cubic MgZn3Se4 [P-43m, No. 215], Re_Mg, ordered phase of the alloy
functional: DD-RSH-CAM
nearest-neighbour distance dNN of Re (neighbour: Se), charge 0: 2.59 Å
distance of the Re atom from the lattice site, charge 0: 0.01 Å